Within unimolecular rate theory on CCSD(T)//PBE0-D3(BJ), gaseous SiF3N(CH3)2 (at 10 Pa with 100 Pa N2 as the bath gas) (remark: the same calculation in ωB97M-V missed its lab check on main-group rates) is found to have a log10 of an upper bound on the total one-step unimolecular decomposition rate in s⁻¹ (100 °C) of -32.6, a log10 of an upper bound on the total one-step unimolecular decomposition rate in s⁻¹ (200 °C) of -21.6, a log10 of an upper bound on the total one-step unimolecular decomposition rate in s⁻¹ (300 °C) of -14.4, a log10 of an upper bound on the total one-step unimolecular decomposition rate in s⁻¹ (400 °C) of -9.4 and a temperature at which an upper bound on the total one-step unimolecular decomposition rate reaches 0.01 s⁻¹ of 635 °C. The etch step (*O)SiF3 + HF(g) → *OH + SiF4(g) (HF breaking the last Si-O back bond; once the site has reacted with 2 HF) on a-SiO2 with 4.1 OH/nm² (four-coordinate silicon site, initial bond distances 1.57, 1.57 and 1.57 Å to fluorine and 1.59 Å to oxygen, 1.45 nm² cell) was studied in HSE06-D3(BJ)//r²SCAN+rVV10 (remark: r2SCAN+rVV10 missed its lab check on barriers; one patch of a glass that a learned potential made; one site of one small amorphous model; the surface is metastable, as it has a lower form), where its activation barrier (from the adsorbed state) equals 1.49 eV, its transition-state energy (relative to the separated reactants) equals 0.76 eV and its reverse barrier (from the adsorbed products) equals 0.98 eV. Sb_Ir in Ir(100) (site depth 3.8 Å) was studied in RPBE on rescaled rev-vdW-DF2 geometries (remark: the same calculation in rev-vdW-DF2 missed its lab check on pure metals; the real surface reconstructs, unlike this one), where its substitution energy (Sb taken from gaseous SbH3 minus 3/2 H2, Ir returned to solid Ir) equals 0.30 eV. Within CCSD(T)//PBE0-D3(BJ), the gas-phase reaction TiCl4(NCMe) → TiCl4 + MeCN (NCMe: acetonitrile) (remark: not checked against measurements) is found to have a bond dissociation enthalpy at 298 K of 34.1 kJ/mol.